Simulation summary

a single Co adatom on Si(111), with one CH3 on each top Si atom (unreacted with the surface) was studied in PBEsol (remark: the same calculation in r2SCAN+rVV10 missed its lab check; an atom lies within the surface), where its energy gain on adsorption of an isolated atom, E(slab) + E(free atom) − E(adatom/slab) equals 4.59 eV.